First-principles data

compound; symmetry; case; theory; result
WIrCo₂; -; (010) film, thickness ≈ 9 Å, indexed as {10-10} in the underlying hexagonal cell, Ru substituted for the outermost Ir; PBEsol; E_vac − EF 4.8 eV
Ti₄TaV₃Si₈; #25; neutral Ti-site vacancy (site 3 of 4), supercell of 32 atoms; PBEsol; electronic DOS in a window of about ±0.4 eV centered on the Fermi energy 0.662 states/eV per atom